| Compound | Space group | System | Method | Remark | Result |
|---|---|---|---|---|---|
| BSG oxide with a 4:15 B-to-Si atomic ratio (simulation cell Si30B8O72) | - | one H2O molecule, at one cell's bottleneck, in a ring of 6 Si, 4 B and 10 O atoms, centred 1.55 Å from the nearest atom of the undisturbed glass, closest contact H to O 1.86 Å, at the transition state | r²SCAN+rVV10 | the glass is a bond-switching model; a lower path may be missing | harmonic wavenumber ν̃ of the 7th highest guest mode in a rigid glass matrix 250 cm^-1; harmonic wavenumber ν̃ of the 8th highest guest mode in a rigid glass matrix 130 cm^-1 |
| gaseous PCl2 | - | name: phosphorus dichloride | binary-encounter-Bethe (BEB) theory on G0W0 levels//ωB97X-D3(BJ) | this method missed its lab check | total electron-impact ionization cross section at the peak 10.4 Å² |
| amorphous In2O3 network | - | one H2O molecule, energetically preferred site in one glass model, centered 1 Å from the nearest atom of the unperturbed network, closest approach H–O at 1.32 Å, guest at rest | r²SCAN+rVV10 | a learned potential made the glass; bonds of the glass change; for the intact gas, which may also react with the glass | harmonic wavenumber ν̃ of the 7th highest guest mode in a rigid glass matrix 540 cm^-1; harmonic wavenumber ν̃ of the 8th highest guest mode in a rigid glass matrix 410 cm^-1; harmonic wavenumber ν̃ of the 9th highest guest mode in a rigid glass matrix 210 cm^-1 |
| slab of Si(001) with an otherwise unterminated 2×1 surface | - | band of the Si-H stretch of SiH bonded to three Si (one mode per cell) at the reacting site before the step Br* + H* → HBr(g) (at the two atoms of one dimer (Si-Br and Si-H)), 2.4 nm² supercell | rev-vdW-DF2 | - | bond length averaged over the stretching bonds 1.502 Å |
| amorphous ternary oxide containing indium and gallium in a mole ratio of 2 to 1 | - | O atom (bonded to 1 In and 2 Ga at 1.85 to 2.15 Å), quenched structure 3, no defects | r²SCAN with semicore states | such values missed their lab check; a learned potential made the glass | ¹⁷O quadrupole coupling C_Q (eQV_zz/h) 3.07 MHz |
| beta-Ga2O3 | C2/m | Cd on Ga's site, on the Ga site with 6 O neighbours at a mean 2.00 Å, net spin 1 μB at charge 0 and 0 μB at charge -1 | HISS | such values missed their lab check | emission FWHM at 0 K for electron capture in charge state 0 0.58 eV |
| nickel monosilicide (NiSi) | Pnma, orthorhombic | vacancy-assisted Rh migration, initial Rh substitution on the Si sublattice with an Si vacancy, most stable pair places Rh on a Ni site, setting b < a < c | PBEsol on r²SCAN geometries | not checked against measurements; an upper bound; activation energies built on it missed their lab check | diffusion barrier along [010] 1.12 eV; E_m (3D), upper bound 1.67 eV; energy of the highest solute–vacancy exchange transition state above the lowest-energy solute–vacancy pair 0.98 eV |
| hafnon (hafnium silicate) | - | nearest-neighbor V_{O}–La_{Hf} pair, charge +2, spin 1/2, about C1 symmetry, nucleus: O with 1 Si at 1.65 Å and 2 Hf at 2.10 to 2.88 Å, with the most spin | HSE06 | the defect's images may have set the spin's place | atomic p spin population ρ_p (PAW sphere) 0.496 electrons |
| monoclinic HfO2(-111) with a hydroxylated surface of 2.3 μ1-OH and 2.3 bridging OH per nm², in which 4.6 OH per nm² were replaced by F | - | recoil ejection of Hf from the surface, kick along the outward normal to Hf, 5 Hf-O and 2 Hf-F bonds to the surface, 1.19 Å below the highest atom, 1.31 nm² cell at 0 K | r2SCAN | - | mean Hf–O anchoring bond length, pre-kick 2.12 Å; mean Hf–F anchoring bond length, pre-kick 2.36 Å; pre-kick Bader charge of the kicked Hf 2.68 e; pre-recoil average Bader net charge of the fluorine atoms bonded to it -0.76 e; pre-recoil average Bader net charge of the oxygen atoms bonded to it -1.30 e |
| diamond-cubic germanium | - | Pt_{Ge}, at the measured lattice, charge +1, spin 1/2, about C3v symmetry, nucleus: Ge with 4 Ge at 2.45 Å, 7.97 Å from the atom with the most spin, mean of 3 alike | PBEsol on HSE06 geometries | sensitive to the k-mesh; rough, as it's sensitive to the k-mesh; the isotropic part lacks core polarization | ⁷³Ge Fermi contact hyperfine interaction -9.05 MHz; ⁷³Ge dipolar hyperfine constant T (A∥ = a_iso + 2T) -0.54 MHz |
| an extra Ge atom in silicon-rich hydrogenated amorphous silicon nitride (SiN:H) with 13% H | - | charge 0, mean over cells | r2SCAN | not checked against measurements; the glass is a bond-switching model | barrier to diffuse 10 Å from its lowest-energy site 3.45 eV |
| substrate-free Hf0.5Zr0.5O2 film 6 cation layers thick, cut parallel to the (010) plane of the antipolar Pbca crystal | - | alternating Hf/Zr planes, NH replacing O at a coverage of 2 per 51 Å² per side, indexed to a 10.0 × 5.2 × 5.1 Å cell | r²SCAN+rVV10 | not checked against measurements; sensitive to the arrangement of H | average Bader charge per cation in cation layer 1 from the higher-E_vac surface 2.56 e; average Bader charge per cation in cation layer 2 from the higher-E_vac surface 2.64 e; average Bader charge per cation in cation layer 3 from the higher-E_vac surface 2.67 e; average Bader charge per cation in cation layer 4 from the higher-E_vac surface 2.67 e; average Bader charge per cation in cation layer 5 from the higher-E_vac surface 2.64 e; average Bader charge per cation in cation layer 6 from the higher-E_vac surface 2.56 e |